EuBi3 [P4/mmm], +1.5% biaxial strain in the (001) plane, other dimensions held
functional: DFT-PBEsol
magnetic moment: 0.00 μB per atom

Ni4 Pt3 [Cm, #8], FM ordering
functional: DFT-PBE
density of states within about 0.4 eV of the Fermi level: 1.466 states/eV per atom
spin polarisation near the Fermi level: -50.17 %
largest spin moment on one atom: 0.799 μB

Al2 Co2 Cu1 [R-3m, #166], (0001) plane strained biaxially by -3.6%
functional: DFT-PBEsol
computed band gap: 0.00 eV

Al4 Co1 Pt3 [R3, #146]
functional: PET-OMat-S (machine-learned potential)
volume: 14.2 Å³ per atom

EuPrCuS3 [Pnma]
functional: PBE+U
volume: 22.0 Å³ per atom

F6 Li2 V1 [P4$_{2}$/mnm, #136]
functional: DFT-PBEsol
magnetic moment: 0.11 μB per atom

Ge1 O7 Si1 Y2 [Cm, #8]
functional: DFT-PBEsol
lowest optical phonon at the zone centre (negative if imaginary): 98.86 cm⁻¹
mean electronic relative permittivity: 3.390
long-wavelength refractive index (mean over directions): 1.841

rutile TiO$_{2}$, (100) plane strained biaxially by -3%
functional: PBE0
computed band gap: 4.27 eV
experiment: unstrained TiO2 (rutile, P42/mnm): band gap = 3.0 eV (direct)